Compound; Case; Functional; Remark; Result
Hf0.5Zr0.5O2 in the monoclinic P21/c structure, Al content 6.25% of cation sites, oxygen-vacancy content 1.56% compensating and 1.56% uncompensated, per oxygen site; stress-free, Hf15Zr15Al2O62 SQS supercell, one configuration; HSE06 on r2SCAN+rVV10 geometries; not checked against measurements; "HOMO offset relative to the polar orthorhombic Pca2_1 phase, with levels aligned at the anions 0.49 eV; lowest unoccupied level relative to that of the polar Pca21 phase, aligned at the anions 0.32 eV"
TiN (100), bare; "reaction Ru(tmm)(CO)3 → RuC7H6O3* (in which its C bonds to the surface's N; Ru(tmm)(CO)3 = tricarbonyl(trimethylenemethane)ruthenium), A = 1.16 nm², P = 10 Pa"; transition-state theory on r2SCAN+rVV10; this method missed its lab check on sticking probabilities; "log10 of the pre-exponential factor for the reaction from the adsorbed state in s⁻¹ at 250 °C 12.7; base-10 logarithm of the unimolecular rate constant from the adsorbed state in s⁻¹ at 250 °C 7.0"
gas-phase reaction SiH3(NHMe) → SiH2 + MeNH2; -; PBE0-D3(BJ); not checked against measurements; "molar enthalpy of reaction, Δ_rH_m, at 298 K 280.8 kJ/mol; ΔS of reaction at T = 298 K and p = 1 bar 142 J/(mol K)"
non-crystalline In-Ga oxide of metal composition In:Ga = 2:1; O atom (bonded to 2 In and 2 Ga at 1.80 to 2.30 Å), pristine, quenched model 1; DFT (r2SCAN); "such values missed their lab check; a learned potential made the glass; the sign means little, as η is near 1"; "¹⁷O quadrupolar coupling constant C_Q 2.15 MHz; quadrupolar asymmetry parameter ηQ 0.98"
monoclinic (P21/c) ZrO2 with Ca on 3.12% of the cation sites and compensating vacancies on 1.56% of the O sites; clamped to the polar phase's (001) plane at 0% biaxial strain, in its own lowest orientation, one quasi-random Zr31CaO63 cell; r2SCAN+rVV10; -; "mean Z* of Ca 2.56 e; mean Z* of Zr 5.27 e; mean Z* of O -2.63 e"
Si–O bond cleavage in SiF3-OSi(OH)3 (a cluster model of SiO2) by NH3 in aqueous solution; 3 additional explicit water molecules, 1 M etchant, associative mechanism; r2SCAN-D4/SMD//B3LYP-D4; this method missed its lab check; "Gibbs free energy of the reactant complex relative to the separated reactants at 25 °C 2.6 kJ/mol; relative Gibbs energy of TS1 (Si-N formation, 25 °C, separated reactants taken as zero) 23.0 kJ/mol; ΔG(INT1, adduct) at 25 °C relative to separated reactants -17.4 kJ/mol; ΔG‡(TS2) with respect to the separated reactants for Si–O bond formation at 25 °C 9.4 kJ/mol; relative Gibbs energy of the adduct INT2 (25 °C, separated reactants as zero) -15.6 kJ/mol; relative free energy ΔG of the adduct INT3 at 25 °C with the separated reactants as reference 6.9 kJ/mol"
gaseous AsCl3; name: arsenic trichloride; ωB97X-D3(BJ); -; "r(As-Cl) (center to ligand) 2.157 angstrom; bond angle ∠(Cl–As–Cl) 99 degrees"
amorphous HfO2 surface bearing 6.7 OH groups per nm²; HCOOH adsorbed, 1.19 nm² surface unit cell; HSE06-D3(BJ)//r2SCAN+rVV10; "not checked against measurements; one patch of a glass that a learned potential made"; molecular E_ads, negative for exothermic adsorption -1.19 eV